| crystal | case | theory | shortest Li–S separation, defect charge +1 [Å] |
|---|---|---|---|
| hawleyite (cadmium sulfide) | Li$_{i}$ | DD-RSH-CAM | 2.45 |